Simulation summary

We ran PBEsol on HSE06 geometries on a Ga dangling bond (backed by three N) with added H (charge +2; 0.3 Å into the amorphous SiO2 from the interface; nearest its centre are O at 1.7 Å, Ga at 1.8 Å and N at 2.0 Å) in a stack of SiO2/GaN(1-100) (remark: atoms' shifts narrowly missed their lab check; one small model of the interface; the passivant doesn't stay bonded at the defect; a bond of the stack has broken; the defect has rebonded away from its first site) and found that its defect-induced initial-state ΔE_B(N 1s) for one atom at a distance of 3.1 Å from the defect center is 1.48 eV, its defect-induced initial-state ΔE_B(O 1s) for one atom at a distance of 3.3 Å from the defect center is 1.19 eV, its defect-induced initial-state ΔE_B(Si 2p) for one atom at a distance of 3.4 Å from the defect center is 1.08 eV, its defect-induced initial-state ΔE_B(Ga 2p) for one atom at a distance of 3.5 Å from the defect center is 1.04 eV, its defect-induced initial-state ΔE_B(Ga 2p) for one atom at a distance of 3.8 Å from the defect center is 1.15 eV and its defect-induced initial-state ΔE_B(N 1s) for one atom at a distance of 3.9 Å from the defect center is 1.40 eV.
When interstitial O (3.3 Å into the electrode from the electrode's outer plane; nearest its centre are O at 0.0 Å, Ta at 2.0 Å and Ta at 2.0 Å) in a stack of amorphous SiO2 between TaN(001) electrodes with 4.0 more O per nm² is calculated with PBEsol on r2SCAN geometries (remark: atoms' shifts narrowly missed their lab check; one small model of the interface; includes a wider rearrangement of the stack), the initial-state N 1s core-level shift (CLS) in binding energy due to the defect for a single atom at 2.4 Å from its centre (highest in value of 3 inequivalent sites there) is -0.59 eV, the defect-induced initial-state ΔE_B(N 1s) for one atom at a distance of 3.2 Å from the defect center is -1.34 eV, the defect-induced initial-state ΔE_B(N 1s) for one atom at a distance of 3.4 Å from the defect center is -0.06 eV, the defect-induced initial-state Ta 4f binding-energy shift for one atom 3.4 Å from the defect center (lower-valued of 2 site types at that distance) is -0.31 eV, the defect-induced initial-state Ta 4f binding-energy shift averaged over 2 atoms 3.4 Å from the defect center (higher-valued of 2 site types at that distance) is -0.11 eV and the defect-induced initial-state ΔE_B(N 1s) for one atom at a distance of 3.5 Å from the defect center is 0.23 eV.
When an N dangling bond (backed by three Ga) (charge 0; spin moment 1 μB; 1.0 Å into the GaN from the interface at the N face (000-1) of GaN; nearest its centre are N at 0.0 Å, Ga at 1.9 Å and Ga at 1.9 Å) in a stack of GaN/Si3N4 heterostructure formed on the polar surfaces of GaN is calculated with PBEsol on HSE06 geometries (remark: atoms' shifts narrowly missed their lab check; one small model of the interface), the defect-induced initial-state ΔE_B(N 1s) for one atom at a distance of 3.4 Å from the defect center is 0.21 eV.